According to a mean-field microkinetic model on r²SCAN+rVV10//rev-vdW-DF2 (worse than guessing on published processes), thermal-mode ALD Ru on Ru(10-11) (precursor: Ru(tmm)(CO)<sub>3</sub>, tmm = trimethylenemethane, co-reactant: CH<sub>3</sub>OH) (doses: 10 Pa for 2 s then 100 Pa for 10 s, with 5 s purges, tmm: trimethylenemethane) (remark: this model missed its lab check; the model has no sink for the precursor's carbon, so any that stays limits growth; no growth of Ru, with solid C favoured; that may be false, as this functional puts deposition too far uphill) has a net areal density of Ru atoms added per cycle at 100 °C of 0.00 atoms/nm², a net areal density of Ru atoms added per cycle at 200 °C of 0.00 atoms/nm², a net areal density of Ru atoms added per cycle at 300 °C of 0.00 atoms/nm² and a net areal density of Ru atoms added per cycle at 400 °C of 0.00 atoms/nm².